r2SCAN+rVV10 run on AgHg2TlS4 (I-42m), Al substituting for Hg, 1 in 8 finished: substitution energy = -2.1 eV
GGA-PBEsol run on tetragonal Ni2Si2Zr (I4/mmm, no. 139), In dopant on a Ni site, 1 out of 10 finished: substitution energy = 2.8 eV
r²SCAN run on RbFe2Te3 (C2221), Rh substituting for Fe, 1 in 8 (remark: doubtful: the cells may differ in a second way, such as a distortion that only some of them made, so their differences needn't come from the stated change) finished: substitution energy = 0.0 eV
r2SCAN+D4 run on rhombohedral SSe3TeZn5 (R3m, no. 160), Cl dopant on a S site, 1 out of 4 (remark: doubtful) finished: substitution energy = 1.6 eV
r2SCAN+SOC run on monoclinic scandium digermanide (ScGe2) (C2/c, no. 15), Zr dopant on a Sc site, 1 out of 10 (remark: doubtful: it includes the strain energy of another functional's geometry) finished: substitution energy = -0.2 eV
PET-OMAD-S (machine-learned potential) run on hexagonal Sn6V6Y (P6/mmm, no. 191), Ga dopant on a Sn site (6-fold site), 1 out of 18 finished: substitution energy = 0.0 eV
GGA-PBEsol run on ζ′-Au5Sn, Be dopant on a Sn site, 1 out of 4 (remark: doubtful) finished: substitution energy = 0.6 eV
GGA-PBEsol run on rhombohedral BBr2O3RbZn2 (R32, no. 155), Ga dopant on a Zn site, 1 out of 8 finished: substitution energy = 1.4 eV
GGA-PBEsol run on InGa3P3Sb (Pmm2), Sn substituting for Sb, 1 in 4 finished: substitution energy = 0.2 eV
GGA-PBEsol run on cubic GePtRh (F-43m, no. 216), Pd dopant on a Rh site, 1 out of 8 finished: substitution energy = -0.1 eV
TM run on cubic Ge3Sc4 (I-43d, no. 220), In dopant on a Ge site, 1 out of 12 (remark: doubtful: it includes the strain energy of another functional's geometry) finished: substitution energy = 1.6 eV
BEEF-vdW run on tetragonal AlGa2Ir3 (P4/mmm, no. 123), Sn dopant on a Ga site, 1 out of 8 finished: substitution energy = 1.2 eV
HSE run on Ag6Al5 (Cm), Ge substituting for Al (next to 4 Ag and 8 Al), 1 in 15 finished: substitution energy = 0.5 eV
SCAN+rVV10 run on monoclinic GaInPSb (Cm, no. 8), Pb dopant on an In site (next to 1 P and 3 Sb), 1 out of 9 (remark: doubtful: it includes the strain energy of another functional's geometry) finished: substitution energy = 1.2 eV
SevenNet-l3i5 (machine-learned potential) run on trigonal H6K2NiPd (P-3m1, no. 164), Fe dopant on a Ni site, 1 out of 6 finished: substitution energy = 0.1 eV
r²SCAN run on orthorhombic Al3InP2Sb2 (Cmm2, no. 35), Si dopant on a Sb site, 1 out of 8 finished: substitution energy = 1.2 eV